{"compound": "Al₂AsCuSe₂", "space_group": "I4̄m2", "method": "r2SCAN meta-GGA", "electronic permittivity": 7.35, "ionic permittivity": 2.02, "refractive index": 2.71, "birefringence": 0.048, "reflectance below the gap": 0.213, "electronic polarisability [Å³ per formula unit]": 21.4}
{"compound": "AgB2S4O16", "space_group": "P-1", "method": "HSE06 hybrid DFT", "electronic permittivity": 2.58, "refractive index": 1.61, "birefringence": 0.207, "reflectance below the gap": 0.054, "electronic polarisability [Å³ per formula unit]": 24.6}
{"compound": "BaCu₂O₈P₂", "space_group": "P1̄", "method": "HSE06 hybrid DFT", "electronic permittivity": 2.84, "refractive index": 1.69, "birefringence": 0.065, "reflectance below the gap": 0.065, "electronic polarisability [Å³ per formula unit]": 16.5}
{"compound": "AgCaF₆Sc", "space_group": "P4₂nm", "method": "HSE06 hybrid DFT", "electronic permittivity": 2.19, "refractive index": 1.48, "birefringence": 0.027, "reflectance below the gap": 0.037, "electronic polarisability [Å³ per formula unit]": 9.37}
{"compound": "MgB2C2", "space_group": "Pnnm", "method": "r2SCAN meta-GGA", "electronic permittivity": 7.71, "ionic permittivity": 4.30, "refractive index": 2.78, "birefringence": 0.638, "reflectance below the gap": 0.221, "electronic polarisability [Å³ per formula unit]": 7.59}
{"compound": "NaPPdS₄", "space_group": "I4/mcm", "method": "HSE06 hybrid DFT", "electronic permittivity": 4.79, "refractive index": 2.19, "birefringence": 0.755, "reflectance below the gap": 0.139, "electronic polarisability [Å³ per formula unit]": 22.3}
{"compound": "O₆Pd₂Sr₃", "space_group": "C2/c", "method": "HSE06 hybrid DFT", "electronic permittivity": 4.71, "refractive index": 2.17, "birefringence": 0.355, "reflectance below the gap": 0.136, "electronic polarisability [Å³ per formula unit]": 20.5}
{"compound": "Cs₂F₆GaNa", "space_group": "R3̄m", "method": "HSE06 hybrid DFT", "electronic permittivity": 2.17, "refractive index": 1.47, "birefringence": 0.006, "reflectance below the gap": 0.037, "electronic polarisability [Å³ per formula unit]": 11.3}